Formula; Symmetry; Case; Method; Result; expt.
cubic Na3LiF4; Pm-3m; -; PBEsol; "density 2.739 g/cm³; mean distance to the nearest neighbour 2.258 Å; lattice constant a 4.516 Å; mean distance from Li to its 6 nearest neighbours 2.258 Å; mean distance from Na to its 6 nearest neighbours 2.258 Å"; -
B2 cobalt aluminide; -; -; PBEsol; "density 6.342 g/cm³; mean distance to the nearest neighbour 2.445 Å; lattice constant a 2.823 Å; mean distance from the Co site to its 8 nearest neighbours 2.445 Å"; density 6.04 g/cm³ (given as specific gravity), a = 2.86 Å (CsCl type)
cubic boron nitride; -; uniaxial strain ε = +1.2% along [110]; PBEsol; "density 3.487 g/cm³; mean distance to the nearest neighbour 1.560 Å; shortest distance from B to its first shell of neighbours 1.560 Å; longest distance from B to its first shell of neighbours 1.571 Å; mean transverse strain -0.134 %"; unstrained BN (cubic (β), F-43m): density 3480 kg/m³, or 3.48 g/cm³
cubic NaLiS; F-43m; -; PBEsol; "density 1.768 g/cm³; mean distance to the nearest neighbour 2.664 Å; mean distance from Li to its 4 nearest neighbours 2.664 Å; mean distance from Na to its 4 nearest neighbours 2.664 Å"; -